ordered TaWS₃.₅Te₀.₅ (P1, triclinic), vanadium-on-tantalum substitution (4-fold site), 1 of 4 replaced | HSE06+D3(BJ) | density of states within about 0.4 eV of the Fermi energy 0.205 states/eV per atom | DOS spin polarization near EF -17.55 % | total magnetization of the cell 2.242 μB | highest spin moment of any atom 1.460 μB